Simulation summary

GGA-PBEsol run on monoclinic CuNaRbAs in P21/m (remark: doubtful) finished: mh* (harmonic average over directions) = 0.544 m_0
r2SCAN+SOC run on Ta2MoRh9 in P4/mmm finished: D(E) averaged from about 0.4 eV below to about 0.4 eV above EF = 0.596 states/eV per atom
GGA-PBEsol run on rhombohedral NiCoHfSi3 in R3m, neutral Si vacancy defect (VSi) (next to 3 Co and 1 Ni), 24 atoms per supercell finished: D(E) averaged from about 0.4 eV below to about 0.4 eV above EF = 0.524 states/eV per atom
HSE run on tetragonal BeGeAs2 in I-42d finished: calculated minimum direct energy gap = 1.697 eV
mBEEF run on GaZn2Y3, (110)-oriented film, approx. thickness 8 Å, Al instead of the outermost Ga finished: work function φ = 3.8 eV
TM run on monoclinic ZnCu2SiS3Te in Cm, (010) surface, film thickness 11.3 Å finished: ionisation energy = 5.5 eV
DFT-LDA run on triclinic Cu2NiLa in P-1 finished: calculated band gap = 0.0 eV
r²SCAN run on monoclinic In5Rh2 in C2/m, (110) surface, film thickness 11.1 Å finished: work function φ = 4.2 eV